Computed values

In3Te4 (R-3m), S substituting for Te (3-fold site), 1 in 16 by HSE06+D3(BJ) -> substitution energy -0.49 eV
Mg5Pt6Al (Immm) by PBEsol -> volume 15.1 Å³ per atom